Q: What does mBEEF give for Al$_{6}$NiPtTi$_{4}$ (Imm2) (+0.5% biaxial strain in the (001) plane)?
A: The calculated energy gap is 0.0 eV.